Computed values

PBEsol run on Zr₁₁Al₇ in P-31m finished: bulk modulus = 110 GPa
r2SCAN run on LiZnBS₃ in Cc finished: formation energy = -0.88 eV/atom
HSE06 run on CsRbIr₂Ta₂O₁₂ in Imm2 finished: computed least direct gap = 1.44 eV
r2SCAN run on ErScNb₂Ru₄ in P4/mmm finished: shear modulus = 87 GPa, Young's modulus = 228 GPa
Boltzmann equation in the hybrid HSE06 run on Sc₂TiO₅ in Cmc2₁ finished: share of the lattice thermal conductivity that is tunnelling between modes at 300 K by the Boltzmann equation in HSE06 = 6.96 %, ratio of the best direction's lattice thermal conductivity to the worst's at 300 K by the Boltzmann equation in HSE06 = 1.24, lattice thermal conductivity in HSE06 at 300 K in the worst direction = 8.00 W/(m K), mean width of the phonons, as a share of their frequency, at 300 K by the Boltzmann equation in HSE06 = 2.23 %, mean lattice thermal conductivity at 300 K by the Boltzmann equation in HSE06 = 9.18 W/(m K)
r2SCAN run on Ti2Rh5Ga in Pbam finished: volume = 14.0 Å³/atom
r2SCAN run on Pt₂Au₄In in I4/mmm finished: root-mean-square Fermi velocity = 11.51 10⁵ m/s, plasma frequency along a = 6.84 eV, plasma frequency along b = 6.84 eV, plasma frequency along c = 7.21 eV
r2SCAN run on Ti₂SiC MAX phase finished: formation energy = -0.86 eV/atom
r2SCAN+rVV10 run on Ag2NOF7 in C2 finished: formation energy = -0.99 eV/atom
r2SCAN run on FeNiSi₂ in P2₁ finished: density = 6.59 g/cm³, energy above competing phases = -4 meV/atom, cohesive energy = 5.05 eV/atom, states at Fermi level = 0.10 per eV per atom
DD-r2SCANH with spin-orbit coupling run on (NH₄)₆Zn₆RhF₂₁ in R-3 finished: excess of the least direct gap over the band gap by DD-r2SCANH = 0.00 eV
Boltzmann equation in r2SCAN+U run on NaAg₃Bi₂Ni₄V₆O₂₄ in C2/c, temperature: 200 finished: mean width of the phonons, as a share of their frequency, at 200 K by the Boltzmann equation in r2SCAN+U = 3.59 %, share of the lattice thermal conductivity that is tunnelling between modes at 200 K by the Boltzmann equation in r2SCAN+U = 55.24 %
r2SCAN run on Cs₂WO₂F₄ in Cm finished: magnetic moment = 0.00 μB/atom
r2SCAN+U run on Cu₃VO₄ in I-42m finished: volume = 11.5 Å³/atom
Ziman's formula (on r2SCAN's electron-phonon coupling, with PBEsol's spin-orbit correction) run on Hf₄InGaC₂ in R3m finished: rise of the phonon-limited resistivity with temperature at 300 K in r2SCAN, with any correction for spin-orbit coupling = 0.346 % per K
r2SCAN run on BeSiF₆ in R-3 finished: volume = 9.2 Å³/atom
r2SCAN run on (001) PbFCl-type ZrOS surface finished: ionization potential = 6.97 eV
r2SCAN run on (001) Bi₃IrO₇ surface in Cmcm finished: surface energy = 0.68 J/m2
r2SCAN run on Ba₃ScBiSb₂ in C2/m finished: magnetic moment = 0.00 μB/atom
Boltzmann equation in r2SCAN run on Ge₄Se in Immm, temperature: 300 (remark: without scattering by electrons) finished: mean lattice thermal conductivity at 300 K by the Boltzmann equation in r2SCAN = 10.17 W/(m K), lattice thermal conductivity in r2SCAN at 300 K in the worst direction = 4.81 W/(m K), ratio of the lattice thermal conductivity in r2SCAN at 300 K in the best direction to that in the worst = 3.5
r2SCAN run on NaPtHg in F-43m finished: density = 10.29 g/cm³, energy above competing phases = 283 meV/atom, cohesive energy = 2.48 eV/atom, states at Fermi level = 0.26 per eV per atom
r2SCAN+U run on TiGeVO₆ in P-42₁m finished: lead of parallel spins over the best other order = -5 meV per magnetic atom
HSE06+D3 run on Ca₃CdTe₂Br₄ in R3m finished: volume = 30.2 Å³/atom
r2SCAN run on KHf₂Pt₂BiSb₂ in P3m1 finished: shear modulus = 29 GPa, Young's modulus = 76 GPa